Simulation summary

HSE predicts that H in an interstitial position adjacent to Ge on a lattice site (H_i–Ge_Si) in Si (silicon) (charge 0, spin 1/2, about C3v symmetry, nucleus: Ge with 1 H at 1.71 Å and 3 Si at 2.36 Å, part of the defect and with the most spin) (remark: this charge is never the stable one; probably depends on the cell's size; the isotropic part lacks core polarization) has a principal ⁷³Ge hyperfine value (smallest in size) of -26.1 MHz, a principal ⁷³Ge hyperfine value (middle in size) of -26.1 MHz and a principal ⁷³Ge hyperfine value (largest in size) of -57.5 MHz.

PBEsol + Landauer transport gives the Si-terminated fluorite CoSi2(111) / Si-terminated fluorite NiSi2(111) junction (listed bottom to top, strain ≤ 0.7%, close-packed rows parallel) (remark: the same calculation in r2SCAN missed its lab check on sharp joins of pure metals; an idealized interface) a specific resistance of 2.01 fΩ m², a mean electron reflection probability (incident from the lower CoSi2) of 64.8 %, a mean electron reflection probability (incident from the upper NiSi2) of 53.1 % and a Landauer conductance per area of 0.2940 ×10¹⁵ S/m².

LAK predicts that Sr2Pt2Cd (space group Immm) (r2SCAN structure, axes a < b < c) has a ballistic conductance per area (across the (111) plane) of 0.499 ×10¹⁵ S/m².

ωB97M-V//ωB97X-D3(BJ) predicts that the gas-phase dissociative electron attachment e⁻ + PhCOOH → Ph⁻ + HOCO (parent molecule: benzoic acid) (remark: not checked against measurements) has a thermochemical threshold energy at 0 K of 3.55 eV.

PBE0-D3(BJ)/SMD//B3LYP-D4 predicts that the aqueous oxidation of the Si-Si bond of SiH3-SiH3 (a cluster model of silicon) by H2O2 (extra explicit H2O: 3, etchant: 1 mol/L, reaction type: multistep oxidation) (remark: this method missed its lab check; the change with temperature is unreliable) has a log10 of the Eyring rate per bond in s⁻¹ (80 °C, 1 mol/L of etchant) of -6.7.

r²SCAN gives a Zn atom (bonded to 4 O; 3.95 Å from the defect) at an O vacancy (charge 0; the missing O was bonded to 2 Ga and 1 Zn; nearest metals Ga at 1.3 Å, Ga at 1.7 Å, Zn at 2.3 Å, Ga at 3.1 Å and Zn at 3.1 Å) in amorphous In-Ga-Zn oxide (In:Ga:Zn = 1:3:6) (remark: such values missed their lab check; a learned potential made the glass) a quadrupole coupling C_Q of ⁶⁷Zn of 20.7 MHz and a field-gradient asymmetry η of 0.61.

HSE gives Sn on B's site in free-standing monolayer h-BN (remark: such sites, shapes and spins missed their lab check) a net spin moment (charge -1) of 0.0 μB, a distance from the Sn atom to its nearest neighbour, N (charge -1) of 2.10 Å and a Bader charge of the Sn atom (charge -1) of 1.17 e.

GGA-PBEsol gives N-doped Σ13 (510)[001] symmetric tilt grain boundary in bcc Mo (one impurity atom per 0.76 nm²) (remark: only its sign in r2SCAN was checked against measurements) a Rice-Wang change in the work of separation per solute atom (negative if embrittling) (solute at its most stable site on either fracture surface) of -0.93 eV.

harmonic transition-state theory on optB88-vdW//rev-vdW-DF2 predicts that the reaction Ti(CH3CH(CH3)O)3(NH3)* → Ti(CH3CH(CH3)O)2(NH3)* + CH3CH(CH3)O* on N/Ti-terminated TiN(100) (remark: the same calculation in rev-vdW-DF2 missed its lab check on barriers) has a log10 of the forward rate constant in s⁻¹ (200 °C) of -1.0, a log10 of the forward rate constant in s⁻¹ (300 °C) of 1.5, a log10 of the forward rate constant in s⁻¹ (400 °C) of 3.2 and a log10 of the backward rate constant in s⁻¹ (300 °C, per site at unit coverages) of 8.2.

r2SCAN ΔSCF predicts that N on a lattice site adjacent to B on a lattice site (N_C–B_C) in diamond (carbon) (charge 0, atom: N with 3 C at 1.53 Å and 1 B at 1.60 Å, part of the defect) (remark: such values missed their lab check) has a core-level N 1s binding-energy shift (relative to N on C's site at charge +1) of -1.76 eV, an initial-state part of the N 1s shift (relative to N on C's site at charge +1) of -2.03 eV and a final-state (screening) part of the N 1s shift (relative to N on C's site at charge +1) of 0.27 eV.

PBEsol ΔSCF on r2SCAN+rVV10 geometries predicts that a surface Zn atom (bonded to 4 O; 1.1 Å below the adsorbate-free surface's top heavy atom) beside intact adsorbed MoF6 on amorphous InGaZnO4 with 6.9 OH groups/nm² (adsorbed at a surface density of 0.86 × 10¹⁴ per cm²) (remark: its lab check passed, but had no case like this; one small patch, and a learned potential made the glass; the surface is metastable, as it has a lower form; its calibration, in a metal, may not carry over; at best metastable, as a reacted form is lower; a bond of the surface opens) has a core-level Zn 2p3/2 binding energy (from the vacuum level of the adsorbate-free surface, calibrated to one measured line) of 1026.77 eV.

transition-state theory on r2SCAN+rVV10 predicts that the reaction Si-O + H2O → Si-OH + H-O of one molecule with one Si-O bond in glassy SiO2 of low density (one bond chosen as representative, 1.63 Å long, coordination 4 O at the attacked Si and 2 Si at the leaving O, angle at that O 127°) (remark: not checked against measurements; the glass is a bond-switching model; no tunnelling or back reaction) has a log10 of the prefactor in s⁻¹ (including the zero-point term, 25 °C) of 11.4, a log10 of the rate constant in s⁻¹ (once the molecule is beside the bond, 400 °C) of -3.2, a log10 of the rate per bond in s⁻¹ (in equilibrium with the gas at 1 bar, 400 °C) of -5.6, a log10 of the prefactor in s⁻¹ (including the zero-point term, 400 °C) of 10.7, a log10 of the rate constant in s⁻¹ (once the molecule is beside the bond, 900 °C) of 2.5 and a log10 of the rate per bond in s⁻¹ (in equilibrium with the gas at 1 bar, 900 °C) of -1.0.

CCSD(T)//ωB97X-D3(BJ) gives HfClBr3 → HfClBr2 + Br (gas phase) (remark: not checked against measurements) a bond dissociation energy at 0 K of 4.50 eV.

LAK gives MgAg2Zn (space group #225) (crystal structure from r2SCAN) a ballistic conductance per area (across the (001) plane) of 0.851 ×10¹⁵ S/m², a ballistic conductance per area (across the (110) plane) of 0.836 ×10¹⁵ S/m² and a ballistic conductance per area (across the (111) plane) of 0.877 ×10¹⁵ S/m².

B3LYP-D4/C-PCM predicts that the transition state in the aqueous cleavage of the Hf-O bond of Hf(OH)3-OY(OH)2(H2O) (a cluster model of doped or mixed HfO2) by water (3 further explicit waters, in pure water, hydrolysis; at this point: Hf-O breaks) has a Hf-O distance (bond to the leaving group) of 3.273 Å and a magnitude of the imaginary frequency of 91 cm-1.

PBE0-D3(BJ) predicts that gaseous CuCp2 has a shortest Cu-C distance (centre to ligand) of 2.054 Å, a longest Cu-C distance (centre to ligand) of 2.525 Å, an intrinsic atomic orbital charge on the central Cu of 1.12 e and a Bader charge on the central Cu of 0.74 e.

ωB97M-V without VV10//ωB97X-D3(BJ) predicts that gaseous AlF2 (name: aluminium difluoride) has a dipole moment of 2.02 D.

ωB97M-V//ωB97X-D3(BJ) gives the gas-phase electron-impact dissociative ionization LaI2 + e⁻ → I⁺ + LaI + 2e⁻ (remark: not checked against measurements; includes a large, rough spin-orbit shift; a ground state's spin is unsure; spin-contaminated) a thermochemical threshold energy at 0 K of 14.00 eV.

r2SCAN+rVV10 predicts that single Li atom on freestanding monolayer 1H-WS2 with one W and its six coordinating S atoms removed (where the adatom comes to rest) has a Bader charge of Li of 0.88 e, a Hirshfeld moment of Li of 0.09 μB, a net spin moment of 5 μB and a shortest Li-W distance of 3.15 Å.

r2SCAN-D4//ωB97X-D3(BJ) gives the gas-phase electron-impact dissociative ionization GaCl2Br + e⁻ → Br⁺ + GaCl2 + 2e⁻ (remark: not checked against measurements) a thermochemical threshold energy at 0 K of 15.35 eV.

r2SCAN+rVV10//rev-vdW-DF2 predicts that Al(CH3CH(CH2)CH3)Cp adsorbed on Al/Sc-terminated Al3Sc(111) (remark: the same calculation in rev-vdW-DF2 missed its lab check) has a formation energy (against Al(s), CH4(g) and H2(g)) of 8.17 eV.

optB88-vdW//rev-vdW-DF2 gives the elementary step N2H4* → NH2NH* + H* on NH-covered Ir(111) with 3.9 preadsorbed NH per nm² (simulation cell of 1.03 nm² in the surface plane) (remark: the same calculation in rev-vdW-DF2 missed its lab check on clean surfaces' barriers; the layer has a lower arrangement that the search missed; the search may have missed a lower arrangement of the layer) an activation barrier from the adsorbed reactant of 0.78 eV, a reverse activation barrier from the separately adsorbed products of 0.62 eV and an energy of the transition state less that on the clean surface, both relative to the gas of 0.49 eV.

r2SCAN+rVV10 gives SiH2(NHtBu)2 adsorbed on fluorinated wurtzite ZnO(10-10), with 11.9 F per nm² (non-dissociative adsorption, θ = 0.50 nm⁻²) (remark: the surface is metastable, as it has a lower form; a bond of the surface opens) a net Bader charge on the adsorbate of 0.27 e and a vacuum level shift on adsorption of -0.87 eV.

r2SCAN+rVV10 with HSE06 band edges gives a Mn atom occupying a Ge lattice site (Mn_Ge) in alpha-germanium telluride (dopant-favourable growth limit, (Δμ_Mn, Δμ_Ge) = (-1.23, 0) eV with respect to the elements) (remark: not checked against measurements) a formation energy with Fermi level at valence band top (charge 0) of 0.38 eV and a formation energy with Fermi level in mid gap of 0.38 eV.

PBE0-D3(BJ)//ωB97X-D3(BJ) predicts that the gas-phase dissociative electron attachment e⁻ + TeMe(SiH3) → Te(SiH3) + CH3⁻ (remark: not checked against measurements) has a thermochemical threshold energy at 0 K of 2.26 eV.

transition-state theory on optB88-vdW//r2SCAN+rVV10 gives the reaction C2H3O2* + H2O → AcOH + OH* at a full inhibitor layer of acetic acid (bound by AcOH → C2H3O2* + ½ H2; 6.7 per nm²) on bare Cu(111) (1.48 nm² cell, gas at 10 Pa) (remark: r2SCAN+rVV10 missed its lab check on layers' densities and losses; includes a rearrangement of the surface; other bonds change too) a Arrhenius activation energy of the reaction from the adsorbed state (250 °C) of 0.37 eV and a log10 of the rate constant of the reaction from the adsorbed state in s⁻¹ (250 °C) of 9.1.

r²SCAN gives the intrinsic superlattice stacking fault (S-ISF) on (111) in Cu3Pd (space group #221) (rigid-body shift (1/3)[-1-12]) (remark: rough) an expansion normal to the fault of -0.02 Å.

a collision-limit estimate on ωB97M-V//PBE0-D3(BJ) gives the gas-phase reaction Zr(OH)4 → Zr(OH)3 + OH (remark: not checked against measurements) a log10 of an upper bound on the high-pressure rate constant in s⁻¹ (200 °C) of -40.8, a log10 of an upper bound on the high-pressure rate constant in s⁻¹ (300 °C) of -30.9 and a log10 of an upper bound on the high-pressure rate constant in s⁻¹ (400 °C) of -23.9.

ωB97M-V//ωB97X-D3(BJ) gives gaseous Sb(NMe2)2 (name: bis(dimethylamido)antimony) a Sb 5p share of the orbital emptied by vertical ionization of 72 %, a N 2p share of the orbital emptied by vertical ionization of 20 %, a H 1s share of the orbital emptied by vertical ionization of 4 % and a root-mean-square radius of the orbital emptied by vertical ionization of 2.0 Å.

rev-vdW-DF2 gives subsurface F interstitial in W(110) (F coverage of 1.8 atoms/nm², most favorable site 2.15 to 4.3 Å beneath the surface) a vibrational frequency of F in the fixed host (lowest of three modes) of 401 cm⁻¹, a vibrational frequency of F in the fixed host (middle of three modes) of 561 cm⁻¹ and a vibrational frequency of F in the fixed host (highest of three modes) of 567 cm⁻¹.

LDA predicts that Pca2₁ HfO2 with 3.12% Sr on cation sites, compensated by vacancies on 1.56% of O sites (zero stress, single Hf31SrO63 SQS, single domain, axis 1 ∥ long axis, axis 3 ∥ P (fluorite reference)) (remark: not checked against measurements) has a piezoelectric constant d33 of -2.6 pm/V, a piezoelectric constant d31 of -1.0 pm/V, a piezoelectric constant d32 of -2.4 pm/V, a piezoelectric constant d15 of -1.6 pm/V, a piezoelectric constant d24 of 6.8 pm/V and a piezoelectric constant d33,f of a clamped film (along c) of -3.81 pm/V.

DD-RSH-CAM predicts that K in an interstitial position (K_i) in AlAs (aluminum arsenide) (remark: a lower state may be missing; this method missed its lab check) has a highest stable charge of 1 e and a lowest stable charge of 0.00 e.